{"compound": "hexagonal MoS2(0001)/hexagonal MoSe2(0001) interface, lattice match 2", "method": "r2SCAN+rVV10", "work of separation per unit area [J/m²]": 0.310, "shortest nearest-neighbour distance across the interface [Å]": 3.43, "potential step due to the interface dipole [eV]": 0.104}
{"compound": "SnSe(100) (Pnma)/tetragonal Zr3GeO8(101) junction", "method": "r2SCAN+rVV10 with HSE06 band edges", "valence-band offset (SnSe minus Zr3GeO8) [eV]": 3.11, "conduction-band offset (SnSe minus Zr3GeO8) [eV]": -1.62}